First-principles data

At the DFT (r2SCAN) level, a pair made of S incorporated on the O sublattice and Sc incorporated on the Hf sublattice in m-hafnium oxide (-1 charge state, on the oxygen site with 3 hafnium neighbors between 2.04 and 2.14 Å) (remark: such values missed their lab check, which had only other elements; the frozen core may make Hf's shifts 10 to 20% too large) shows an initial-state Hf 4f binding-energy shift from the perfect crystal (mean over 2 atoms 3.0 Å from the defect's centre) of -0.17 eV, an initial-state Hf 4f binding-energy shift from the perfect crystal (one atom 3.3 Å from the defect's centre) of -0.27 eV and an initial-state Hf 4f binding-energy shift from the perfect crystal (one atom 3.9 Å from the defect's centre) of -0.29 eV.